Calculated properties

We ran r²SCAN on CaClO$_{2}$Sb (No. 11) (+2% biaxial strain parallel to (001)) and found that its a is 6.581 Å, its cell parameter along the b axis is 4.102 Å, its c lattice constant is 7.519 Å, its density is 3.883 g/cc, its ⟨d$_{NN}$⟩ is 2.232 Å and its minimum first-shell distance around O is 1.957 Å. We ran PBE0 on Mg3SOSe (Cc) and found that its ω$_{max}$(Γ) of the simulation cell is 522.9 1/cm and its enthalpy of mixing ΔH$_{mix}$ from the Cc end members Mg$_{3}$S$_{2}$Se and Mg$_{3}$O$_{2}$Se is 47.41 meV atom⁻¹. When CsRb4AgO2Te (P4/mmm) is calculated with r2SCAN+D4, the formation enthalpy is -1.10 eV atom⁻¹. When Hg$_{6}$S$_{5}$Se (No. 25) is calculated with r2SCAN+D4, the computed band gap is 0.00 eV.